Calculated properties

Within GGA-PBEsol, C at an interstitial site in Si-I (q = +1, spin S = 1/2) (remark: from a small supercell, whose images affect the defect strongly) is found to have an on-site force constant of C (softest direction) of 2.8 eV/Å², an on-site force constant of C (intermediate direction) of 24.3 eV/Å² and an on-site force constant of C (stiffest direction) of 27.8 eV/Å².
Ge-site C in zinc-blende Ge₀.₅Si₀.₅ (ordered cell, neutral defect) was studied in GGA-PBEsol, where its on-site force constant of C (in any direction) equals 12.5 eV/Å².
Within HSE06, O-site C in alpha-Al₂O₃ (space group R3̄c, #167) (defect charge of -2) is found to have an on-site force constant of C (softest direction) of 16.8 eV/Å², an on-site force constant of C (intermediate direction) of 36.4 eV/Å² and an on-site force constant of C (stiffest direction) of 45.6 eV/Å².
Mg-site C in rock-salt MgO (charge state +2, C relaxed off-center) was studied in GGA-PBEsol, where its on-site force constant of C (softest direction) equals 18.8 eV/Å², its on-site force constant of C (intermediate direction) equals 66.2 eV/Å² and its on-site force constant of C (stiffest direction) equals 66.2 eV/Å².
Within HSE06, Al-site C in 2H-AlN (charge state -1, C relaxed off-center) is found to have an on-site force constant of C (softest direction) of 19.8 eV/Å², an on-site force constant of C (intermediate direction) of 21.6 eV/Å² and an on-site force constant of C (stiffest direction) of 23.4 eV/Å².
P-site C in zinc-blende BP (space group F4̄3m, #216) (defect charge of -1) was studied in HSE06 (remark: from a small supercell, whose images affect the defect strongly), where its on-site force constant of C (in any direction) equals 22.1 eV/Å².
Within HSE06, C on Al's site in zinc-blende AlAs (space group F-43m) (neutral, 1 unpaired electron) (remark: from a small supercell, whose images affect the defect strongly) is found to have an on-site force constant of C (in any direction) of 9.3 eV/Å².
O-site C in corundum-type Ga₂O₃ (net charge +4, off-centre C in the optimised geometry, akin to an interstitial with an adjacent vacancy) was studied in GGA-PBEsol, where its on-site force constant of C (softest direction) equals 7.0 eV/Å², its on-site force constant of C (intermediate direction) equals 35.8 eV/Å² and its on-site force constant of C (stiffest direction) equals 44.7 eV/Å².
Within r²SCAN, C at a substitutional site in diamond-cubic Ge (neutral charge state) is found to have an on-site force constant of C (in any direction) of 11.3 eV/Å².
Within r²SCAN, Si-site C in β-Si₃N₄ (neutral charge state) is found to have an on-site force constant of C (softest direction) of 24.1 eV/Å², an on-site force constant of C (intermediate direction) of 26.1 eV/Å² and an on-site force constant of C (stiffest direction) of 27.2 eV/Å².
C on Zr's site in monoclinic ZrO2 (space group P21/c) (neutral, C relaxed off the site, like an interstitial beside a vacancy) was studied in GGA-PBEsol, where its on-site force constant of C (softest direction) equals 21.6 eV/Å², its on-site force constant of C (intermediate direction) equals 61.0 eV/Å² and its on-site force constant of C (stiffest direction) equals 75.1 eV/Å².
Within r²SCAN, In-site C in cubic InP (space group F4̄3m, #216) (defect charge of +1) is found to have an on-site force constant of C (in any direction) of 10.5 eV/Å².